We ran r²SCAN on Ti2Ta2C3 [C2/m] and found that its Ti 3d PDOS at E$_{F}$ (states/eV/Ti atom) is 0.38, its Ta 5d PDOS at E$_{F}$ (states/eV/Ta atom) is 0.51 and its C 2p PDOS at E$_{F}$ (states/eV/C atom) is 0.064. When TlCuZrTe2S [Cmcm] is calculated with r2SCAN+rVV10, the S 3p PDOS at E$_{F}$ (states/eV/S atom) is 0.008.